DFT results

## ordered Zn0.25Hg0.75Se (Cm, No. 8)
DFT (r2SCAN) results
modulus of rigidity (Hill average): 15.61 GPa
Hill Young's modulus EH: 42.51 GPa
energy of mixing ΔE_mix (reference states: ZnSe and HgSe, both in space group P63mc): 18.26 meV atom⁻¹
Poisson's ratio (Voigt–Reuss–Hill average): 0.361
polycrystalline longitudinal sound velocity: 3.125 km/s
transverse wave speed cT in a polycrystalline solid: 1.456 km/s

## Pt-Au-Cu compound Pt6AuCu5 (Immm, No. 71)
EAM (force field) results
modulus of rigidity (Hill average): 53.57 GPa
Hill Young's modulus EH: 147.7 GPa
Poisson's ratio (Voigt–Reuss–Hill average): 0.378
polycrystalline longitudinal sound velocity: 3.960 km/s
transverse wave speed cT in a polycrystalline solid: 1.752 km/s
elastic-constant Debye temperature TD: 248.1 K

## CaZrP2O8 (C2/m)
MACE-MPA-0 (machine-learned potential) results
modulus of rigidity (Hill average): 42.70 GPa
Hill Young's modulus EH: 104.1 GPa
Poisson's ratio (Voigt–Reuss–Hill average): 0.219
polycrystalline longitudinal sound velocity: 6.082 km/s
transverse wave speed cT in a polycrystalline solid: 3.647 km/s
elastic-constant Debye temperature TD: 500.2 K

## B3N6NaSr4 (Im-3m, No. 229)
DFT (PBEsol) results
modulus of rigidity (Hill average): 43.19 GPa
Hill Young's modulus EH: 109.6 GPa
elastic constant C11: 160.2 GPa
elastic constant C12: 38.13 GPa
elastic constant C44: 34.17 GPa
Poisson's ratio (Voigt–Reuss–Hill average): 0.268

## BPRu2Y (Cmcm, No. 63)
PET-OMAD-S (machine-learned potential) results
modulus of rigidity (Hill average): 67.86 GPa
Hill Young's modulus EH: 181.8 GPa
largest normal-mode wavenumber at the simulation cell's Brillouin-zone center: 835.6 cm⁻¹
Poisson's ratio (Voigt–Reuss–Hill average): 0.340
polycrystalline longitudinal sound velocity: 6.082 km/s
transverse wave speed cT in a polycrystalline solid: 2.996 km/s

## CdCsF6NiRb (F-43m, No. 216)
DFT (r2SCAN) results
remark: not the ground state
modulus of rigidity (Hill average): 35.47 GPa
Hill Young's modulus EH: 91.94 GPa
maximum spin magnetic moment on a single atom: 1.759 μ_B
energy of mixing ΔE_mix (reference states: Rb2CdNiF6 and Cs2CdNiF6, both in space group Fm-3m): 3.089 meV atom⁻¹
Poisson's ratio (Voigt–Reuss–Hill average): 0.296
polycrystalline longitudinal sound velocity: 4.784 km/s

## Pd5Au2Te (palladium gold telluride) (I4/mmm, No. 139)
PET-OMAD-S (machine-learned potential) results
modulus of rigidity (Hill average): 39.32 GPa
Hill Young's modulus EH: 109.1 GPa
elastic constant C11: 206.9 GPa
elastic constant C12: 124.5 GPa
elastic constant C13: 151.0 GPa
elastic constant C33: 193.1 GPa

## Pt2ZnGe2 (platinum zinc germanide) (P-3m1, No. 164)
PET-OMAD-S (machine-learned potential) results
modulus of rigidity (Hill average): 32.93 GPa
Hill Young's modulus EH: 91.28 GPa
elastic constant C11: 160.5 GPa
elastic constant C12: 102.0 GPa
elastic constant C13: 121.7 GPa
elastic constant C33: 217.7 GPa

## SrCa3Au2P2 (Cm)
hybrid DFT (HSE06) results
modulus of rigidity (Hill average): 16.42 GPa
Hill Young's modulus EH: 42.52 GPa
energy of mixing ΔE_mix (reference states: Sr2AuP and Ca2AuP, both in space group R3m): 5.363 meV atom⁻¹
Poisson's ratio (Voigt–Reuss–Hill average): 0.295
polycrystalline longitudinal sound velocity: 3.433 km/s
transverse wave speed cT in a polycrystalline solid: 1.851 km/s

## BaMg2S3 (barium magnesium sulfide) (Immm, No. 71)
MACE-MPA-0 (machine-learned potential) results
modulus of rigidity (Hill average): 29.87 GPa
Hill Young's modulus EH: 75.45 GPa
Poisson's ratio (Voigt–Reuss–Hill average): 0.263
polycrystalline longitudinal sound velocity: 5.306 km/s
transverse wave speed cT in a polycrystalline solid: 3.009 km/s
elastic-constant Debye temperature TD: 346.9 K

## Ti3Mo2 (R-3m)
MACE-MPA-0 (machine-learned potential) results
modulus of rigidity (Hill average): 50.79 GPa
Hill Young's modulus EH: 136.7 GPa
elastic constant C11: 221.4 GPa
elastic constant C12: 112.7 GPa
elastic constant C13: 109.5 GPa
elastic constant C33: 222.4 GPa

## ZrICl (C2/m)
MACE-MPA-0+D3(BJ) (machine-learned potential) results
modulus of rigidity (Hill average): 18.74 GPa
Hill Young's modulus EH: 46.70 GPa
Poisson's ratio (Voigt–Reuss–Hill average): 0.246

## Ta-Nb-Ru-Co compound Ta3NbRu5Co (Cm, No. 8)
PET-OMat-S (machine-learned potential) results
modulus of rigidity (Hill average): 97.32 GPa
Hill Young's modulus EH: 257.8 GPa
largest normal-mode wavenumber at the simulation cell's Brillouin-zone center: 240.8 cm⁻¹
energy of mixing ΔE_mix (reference states: Nb4Ru5Co and Ta4Ru5Co, both in space group C2/m): 4.556 meV atom⁻¹
Poisson's ratio (Voigt–Reuss–Hill average): 0.325
polycrystalline longitudinal sound velocity: 5.363 km/s

## BaZrNb2O8 (P-3m1)
MACE-MPA-0 (machine-learned potential) results
modulus of rigidity (Hill average): 18.83 GPa
Hill Young's modulus EH: 51.44 GPa
elastic constant C11: 106.6 GPa
elastic constant C12: 65.84 GPa
elastic constant C13: 36.13 GPa
elastic constant C33: 93.51 GPa

## ordered In0.6Ga0.4As0.2Sb0.8 (Imm2, No. 44)
DFT (PBEsol) results
modulus of rigidity (Hill average): 24.50 GPa
Hill Young's modulus EH: 62.84 GPa
Poisson's ratio (Voigt–Reuss–Hill average): 0.282
estimated Vickers hardness (empirical correlation): 3.700 GPa
polycrystalline longitudinal sound velocity: 3.788 km/s
transverse wave speed cT in a polycrystalline solid: 2.086 km/s

## ordered Li2S0.5Se0.5 (P4/mmm, No. 123)
PET-OMat-S+D3(BJ) (machine-learned potential) results
modulus of rigidity (Hill average): 30.85 GPa
Hill Young's modulus EH: 74.57 GPa
elastic constant C11: 85.64 GPa
elastic constant C12: 19.48 GPa
elastic constant C13: 23.55 GPa
elastic constant C33: 79.24 GPa

## ordered Cd0.8Hg0.2S0.6Se0.4 (R3m, No. 160)
DFT (PBEsol) results
modulus of rigidity (Hill average): 16.20 GPa
Hill Young's modulus EH: 44.42 GPa
elastic constant C11: 84.64 GPa
elastic constant C12: 46.33 GPa
elastic constant C13: 40.98 GPa

## MgS (magnesium sulfide) (Cmc21, No. 36)
PET-OMAD-S (machine-learned potential) results
modulus of rigidity (Hill average): 15.43 GPa
Hill Young's modulus EH: 42.36 GPa
Poisson's ratio (Voigt–Reuss–Hill average): 0.373
polycrystalline longitudinal sound velocity: 6.058 km/s
transverse wave speed cT in a polycrystalline solid: 2.725 km/s
elastic-constant Debye temperature TD: 324.0 K

## InAlSe3 (indium aluminum selenide) (Cc, No. 9)
DFT (r2SCAN) results
modulus of rigidity (Hill average): 17.29 GPa
Hill Young's modulus EH: 43.43 GPa
Poisson's ratio (Voigt–Reuss–Hill average): 0.256
polycrystalline longitudinal sound velocity: 3.395 km/s
transverse wave speed cT in a polycrystalline solid: 1.945 km/s
elastic-constant Debye temperature TD: 213.1 K

## ordered Cs0.25Rb0.25K0.5NaSe (I4mm, No. 107)
PET-OMat-S (machine-learned potential) results
modulus of rigidity (Hill average): 9.48 GPa
Hill Young's modulus EH: 24.33 GPa
largest normal-mode wavenumber at the simulation cell's Brillouin-zone center: 200.9 cm⁻¹
energy of mixing ΔE_mix (reference states: RbKNa2Se2 and CsKNa2Se2, both in space group P4mm): 0.962 meV atom⁻¹
Poisson's ratio (Voigt–Reuss–Hill average): 0.283
polycrystalline longitudinal sound velocity: 3.196 km/s

## Ca-Ti-Ir compound CaTi2Ir3 (P4/mmm, No. 123)
PET-MAD-S 1.6 (machine-learned potential) results
modulus of rigidity (Hill average): 67.19 GPa
Hill Young's modulus EH: 174.8 GPa
elastic constant C11: 246.7 GPa
elastic constant C12: 104.5 GPa
elastic constant C13: 92.67 GPa
elastic constant C33: 246.3 GPa

## Y-Zn-Ga compound Y4Zn3Ga (R-3m, No. 166)
PET-OMat-S (machine-learned potential) results
modulus of rigidity (Hill average): 34.71 GPa
Hill Young's modulus EH: 86.79 GPa
elastic constant C11: 111.5 GPa
elastic constant C12: 34.74 GPa
elastic constant C13: 27.28 GPa
elastic constant C33: 119.8 GPa

## Hf-Ru-Al compound Hf3Ru4Al (Pmmm, No. 47)
MACE-MPA-0 (machine-learned potential) results
modulus of rigidity (Hill average): 105.8 GPa
Hill Young's modulus EH: 272.1 GPa
Poisson's ratio (Voigt–Reuss–Hill average): 0.286
polycrystalline longitudinal sound velocity: 5.327 km/s
transverse wave speed cT in a polycrystalline solid: 2.918 km/s
elastic-constant Debye temperature TD: 383.2 K

## RuBiSb (P21/c)
DFT (PBEsol) results
modulus of rigidity (Hill average): 68.77 GPa
Hill Young's modulus EH: 172.7 GPa
Poisson's ratio (Voigt–Reuss–Hill average): 0.255
polycrystalline longitudinal sound velocity: 4.412 km/s
transverse wave speed cT in a polycrystalline solid: 2.529 km/s
elastic-constant Debye temperature TD: 297.5 K

## Ag2ZnIn2S5 (silver zinc indium sulfide) (Cm, No. 8)
DFT (PBEsol) results
modulus of rigidity (Hill average): 19.00 GPa
Hill Young's modulus EH: 51.95 GPa
Poisson's ratio (Voigt–Reuss–Hill average): 0.367
polycrystalline longitudinal sound velocity: 4.307 km/s
transverse wave speed cT in a polycrystalline solid: 1.973 km/s
elastic-constant Debye temperature TD: 233.3 K

## Ba3HfSn2O9 (barium hafnium tin oxide) (P-3m1, No. 164)
DFT (PBEsol) results
modulus of rigidity (Hill average): 98.09 GPa
Hill Young's modulus EH: 243.9 GPa
elastic constant C11: 287.2 GPa
elastic constant C12: 92.03 GPa

## ordered SnGe0.5Si1.5N4 (Cc, No. 9)
MACE-MPA-0 (machine-learned potential) results
modulus of rigidity (Hill average): 66.91 GPa
Hill Young's modulus EH: 175.6 GPa
largest normal-mode wavenumber at the simulation cell's Brillouin-zone center: 851.7 cm⁻¹
energy of mixing ΔE_mix (reference states: Ge3Si3N8 and Sn3Si3N8, both in space group Cc): -18.45 meV atom⁻¹
Poisson's ratio (Voigt–Reuss–Hill average): 0.312
estimated Vickers hardness (empirical correlation): 10.10 GPa

## Ag4CuAuV2Te8 (I-4m2)
PET-OMat-S (machine-learned potential) results
modulus of rigidity (Hill average): 7.25 GPa
Hill Young's modulus EH: 19.50 GPa
largest normal-mode wavenumber at the simulation cell's Brillouin-zone center: 264.5 cm⁻¹
energy of mixing ΔE_mix (reference states: Ag2CuVTe4 and Ag2AuVTe4, both in space group P-42m): 1.606 meV atom⁻¹
Poisson's ratio (Voigt–Reuss–Hill average): 0.344
polycrystalline longitudinal sound velocity: 2.289 km/s

## W-Pt-Ni compound WPt2Ni2 (C2/m, No. 12)
SevenNet-0 (machine-learned potential) results
remark: doubtful: it relaxed to a cell whose proportions differ from the given one's by over 8%
modulus of rigidity (Hill average): 59.59 GPa
Hill Young's modulus EH: 165.8 GPa
Poisson's ratio (Voigt–Reuss–Hill average): 0.391
polycrystalline longitudinal sound velocity: 4.441 km/s
transverse wave speed cT in a polycrystalline solid: 1.877 km/s
elastic-constant Debye temperature TD: 264.9 K

## SrAgCrSe3 (strontium silver chromium selenide) (P21/m, No. 11)
DFT (PBEsol) results
modulus of rigidity (Hill average): 27.41 GPa
Hill Young's modulus EH: 70.80 GPa
maximum spin magnetic moment on a single atom: 2.910 μ_B
Poisson's ratio (Voigt–Reuss–Hill average): 0.291

## Sr-Mg-Au-Ga compound SrMgAu2Ga2 (P-3m1, No. 164)
PET-OMat-S (machine-learned potential) results
modulus of rigidity (Hill average): 26.02 GPa
Hill Young's modulus EH: 67.67 GPa
elastic constant C11: 121.8 GPa
elastic constant C12: 63.37 GPa
elastic constant C13: 28.19 GPa
elastic constant C33: 65.73 GPa

## Co-Pt-Ni compound Co4Pt3Ni (Immm, No. 71)
EAM (force field) results
modulus of rigidity (Hill average): 57.43 GPa
Hill Young's modulus EH: 157.8 GPa
Poisson's ratio (Voigt–Reuss–Hill average): 0.374
polycrystalline longitudinal sound velocity: 4.389 km/s
transverse wave speed cT in a polycrystalline solid: 1.967 km/s
elastic-constant Debye temperature TD: 286.2 K